Computed values

GFN1-xTB (tight binding) gives InB3P3As (Cm) (-0.5% biaxial strain in the (001) plane) a density of states within about 0.2 eV of the Fermi level of 0.039 states/eV per atom.